DFT results

InTiCo₂ [Fm-3m] by DFT (r2SCAN) -> E_f -0.27 eV per atom
K2TiTeS2 [Cmcm] by r2SCAN+rVV10 -> E_f -1.47 eV per atom
Cd₃MgS₄ [P-43m] by DFT (r2SCAN) -> E_f -1.02 eV per atom
Bi₂SrTe₄ [R-3m] by HSE06+D3 -> E_f -0.72 eV per atom
Zr₅Ge₂C₃ [R-3m] by DFT (r2SCAN) -> E_f -0.94 eV per atom
cubic Y2O3 [Ia-3] by r2SCAN+U -> E_f -3.96 eV per atom [experiment: formation enthalpy -1905 kJ/mol (cubic, 298 K)]
In₃AsS₂ [Pmma] by DFT (r2SCAN) -> E_f -0.55 eV per atom
MgGa2Se4 [I-4] by r2SCAN+rVV10 -> E_f -0.93 eV per atom